Simulation summary

According to r²SCAN, intermetallic Mg$_{2}$Cu$_{2}$Au$_{3}$ [Cmmm] has an ε″ (interband, 0.5 eV) of 56, an ε″ (interband, 0.75 eV) of 29, an ε″ (interband, 1 eV) of 19, an ε″ (interband, 1.25 eV) of 21, an ε″ (interband, 1.5 eV) of 13 and an ε″ (interband, 2 eV) of 10. According to r²SCAN, intermetallic V$_{5}$RuGa$_{2}$ [P$\bar{4}$m2] has a nearest-neighbour spacing d(V–V) of 2.35 angstrom, a nearest-neighbour bond length d(V–Ru) of 2.40 angstrom and a nearest-neighbour bond length d(V–Ga) of 2.63 angstrom. According to r²SCAN, intermetallic La$_{4}$PdIn$_{12}$ [Im$\bar{3}$m] has a mean Bader effective charge Q$_{B}$ of La of 1.28 e, a mean Bader effective charge Q$_{B}$ of Pd of -0.80 e and a mean Bader effective charge Q$_{B}$ of In of -0.36 e. At the r²SCAN level, magnesium sulphite [R$\bar{3}$] shows a C11 of 130 GPa, a C12 of 53.9 GPa, a C13 of 51.2 GPa, a C33 of 135 GPa, a C44 of 48.0 GPa and a C14 of -16.8 GPa. According to r²SCAN+U+rVV10, ClFeO$_{7}$Te$_{3}$ [P2$_{1}$/c] has a mean Fe Bader volume of 8.7 Å3, a mean Te Bader volume of 18.3 Å3, a mean Cl Bader volume of 30.6 Å3 and a mean O Bader volume of 15.0 Å3. According to r²SCAN, SrAgZn$_{2}$Ge (strontium silver zinc germanide) [Imm2] has a main component V$_{zz}$ of the EFG tensor at Sr of 2.24 ×10²¹ V/m², an asymmetry parameter η of the Sr EFG tensor of 0.21, an absolute value of the nuclear quadrupole coupling constant of strontium of 16.5 MHz, a highest Sr NQR frequency of 2.75 MHz, a main component V$_{zz}$ of the EFG tensor at Ag of -5.40 ×10²¹ V/m² and an asymmetry parameter η of the Ag EFG tensor of 0.67. According to r²SCAN+rVV10, C$_{10}$H$_{12}$Br$_{7}$Mo$_{3}$S$_{8}$ [P$\bar{1}$] has an occupation n_4d per Mo atom of 5.1, a normalized first moment of the occupied Mo 4d projected density of states about the VBM of -2.52 eV, an occupation n_2p per C atom of 3.2, an occupation n_1s per H atom of 0.6, a normalized first moment of the occupied H 1s projected density of states about the VBM of -6.01 eV and an occupation n_3p per S atom of 3.9. According to r²SCAN, intermetallic ScAgAl [P$\bar{6}$m2] has a magnetic moment of 0.09 μ_B/atom. At the r²SCAN+rVV10 level, Cl$_{8}$H$_{2}$OsRb [P$\bar{1}$] shows a main component V$_{zz}$ of the EFG tensor at Rb of 1.27 ×10²¹ V/m², an asymmetry parameter η of the Rb EFG tensor of 0.84, an absolute value of the nuclear quadrupole coupling constant of rubidium of 4.11 MHz, a highest Rb NQR frequency of 2.28 MHz, a main component V$_{zz}$ of the EFG tensor at H of 2.16 ×10²¹ V/m² and an asymmetry parameter η of the H EFG tensor of 0.01. According to r²SCAN+rVV10, the 119Sn Mössbauer spectrum of SnNbF$_{7}$ (tin niobium fluoride) [P2$_{1}$/m] has a Sn isomer shift δ (vs. CaSnO$_{3}$ or SnO$_{2}$) of 4.38 mm/s, a tin quadrupole splitting Δ of 0.81 mm/s, a main component V$_{zz}$ of the EFG tensor at Sn of -9.40 ×10²¹ V/m² and an asymmetry parameter η of the Sn EFG tensor of 0.45. According to r²SCAN, F₈Sr₂Th [I4/mmm] has a bandgap (r2SCAN, SOC not included) of 7.68 eV. At the r²SCAN level, intermetallic PdAuIn$_{4}$ [P4/mmm] shows a nearest-neighbour bond length d(Pd–In) of 2.77 angstrom and a nearest-neighbour bond length d(Au–In) of 2.84 angstrom. According to r²SCAN, Zr$_{2}$Ti$_{4}$Zn$_{3}$N$_{3}$ (zirconium titanium zinc nitride) [C2/c] has a volume per atom of 13.5 Å³ per atom. At the r²SCAN level, intermetallic CaPd$_{4}$Bi [F$\bar{4}$3m] shows a main component V$_{zz}$ of the EFG tensor at Ca of 0.00 ×10²¹ V/m², a main component V$_{zz}$ of the EFG tensor at Pd of -7.78 ×10²¹ V/m², an asymmetry parameter η of the Pd EFG tensor of 0.00, an absolute value of the nuclear quadrupole coupling constant of palladium of 124 MHz, a highest Pd NQR frequency of 37.2 MHz and a main component V$_{zz}$ of the EFG tensor at Bi of 0.00 ×10²¹ V/m². According to r²SCAN, intermetallic Y$_{5}$RuPd$_{2}$ [Pbam] has a mean Y Bader volume of 18.1 Å3, a mean Ru Bader volume of 36.9 Å3 and a mean Pd Bader volume of 35.3 Å3. According to r²SCAN+rVV10 shifted to the HSE06 gap, Ga$_{3}$HfCl$_{7}$ (gallium hafnium chloride) [Cm] has a refractive index along a* (λ = 589 nm) of 2.11, a n (E ∥ b, λ = 589 nm) of 2.16 and a n$_{c}$(589 nm) of 2.22.